Calculated properties

crystal  case  functional  remark  C_Q (e²qQ/h) of ¹¹⁵In [MHz]
a-InGaZnO4 obtained at a quenching rate of 270 K ps⁻¹  In atom (bonded to 5 O; to 6 O without the defect; 2.19 Å from the defect) at an O vacancy (charge +2; the missing O was bonded to 3 In and 1 Ga; nearest metals In at 2.2 Å, In at 2.3 Å, Ga at 2.3 Å, In at 2.7 Å and In at 3.4 Å)  HSE06 on r²SCAN geometries  such values missed their lab check, which had only other elements; a learned potential made the glass; the structure isn't a minimum in HSE06  -104